Calculated properties

- monoclinic ZrO₂, S substitutional on O, charge +1, spin 1/2, on the O site with 3 Zr at a mean 2.09 Å, about C1 symmetry, nucleus: Zr with 6 O at 2.06 to 2.27 Å and 1 S at 2.45 Å, 2.45 Å from the atom with the most spin: hybrid DFT (HSE06) (remark: this charge is never the stable one; the sign means little, as η is near 1) quadrupole coupling eQVzz/h of ⁹¹Zr 34.9 MHz, field-gradient asymmetry η 0.95